First-principles data

At the r2SCAN+rVV10 level, Ba$_7$Al$_4$Bi$_9$ (space group #59) shows a theoretical band gap E$_g$ of 0.0 eV.

According to HSE06, Ra$_4$PbF$_{10}$ (space group #166) has a theoretical band gap E$_g$ of 6.2 eV.

At the r²SCAN level, SrIn$_3$ (space group #194) shows a theoretical band gap E$_g$ of 0.0 eV.

At the GW (G₀W₀@r2SCAN) level, Te$_2$Se (space group #186) shows a theoretical band gap E$_g$ of 0.7 eV.

According to GW (G₀W₀@r2SCAN), Zn$_2$MoO$_4$(SeO$_3$) (space group #4) has a theoretical band gap E$_g$ of 6.2 eV.

According to HSE06, Co$_2$Ni$_8$Pt (space group #12) has a theoretical band gap E$_g$ of 0.0 eV.

At the r2SCAN+rVV10 level, InSnSe$_2$ (space group #107) shows a theoretical band gap E$_g$ of 0.0 eV.

According to r²SCAN, TmTi$_2$Ga$_4$ (space group #139) (remark: 4f levels left out) has a theoretical band gap E$_g$ of 0.0 eV.

According to HSE06, Tb$_3$FeGaS$_7$ (space group #173) (remark: 4f levels left out) has a theoretical band gap E$_g$ of 2.5 eV.

According to r²SCAN, Pt$_3$Cu$_5$ (space group #12) has a theoretical band gap E$_g$ of 0.0 eV.

According to HSE06, BaPoO3 (space group P21/m) has a theoretical band gap E$_g$ of 2.3 eV.

At the HSE06 level, YbFeGe (space group #12) shows a theoretical band gap E$_g$ of 0.0 eV.

According to HSE06, C$_{10}$H$_5$F$_5$Fe (space group #11) has a theoretical band gap E$_g$ of 4.9 eV.

According to HSE06, La$_2$Au$_4$GeSi$_3$ (space group #115) has a theoretical band gap E$_g$ of 0.0 eV.

According to r²SCAN, CsIrF$_6$ (space group #148) has a theoretical band gap E$_g$ of 0.5 eV.

According to HSE06, Ag2TeS (space group Cm) has a theoretical band gap E$_g$ of 0.6 eV.

At the r²SCAN level, Ta2Se2S (space group P21/m) shows a theoretical band gap E$_g$ of 0.0 eV.

At the HSE06 level, NaCeMoO$_4$ (space group #74) shows a theoretical band gap E$_g$ of 1.9 eV.

At the HSE06 level, ZnBeSe$_2$ (space group #8) shows a theoretical band gap E$_g$ of 3.5 eV.

According to HSE06, Ba$_4$PbS$_5$ (space group #79) has a theoretical band gap E$_g$ of 3.0 eV.

According to HSE06, Y$_2$Fe$_5$Si$_4$ (space group #69) has a theoretical band gap E$_g$ of 0.0 eV.

At the HSE06 level, NaCaTaS$_4$ (space group #11) shows a theoretical band gap E$_g$ of 3.1 eV.

At the r²SCAN level, HfPd$_8$In$_2$ (space group #12) shows a theoretical band gap E$_g$ of 0.0 eV.

At the HSE06 level, CaRu$_2$Si$_2$ (space group #70) shows a theoretical band gap E$_g$ of 0.0 eV.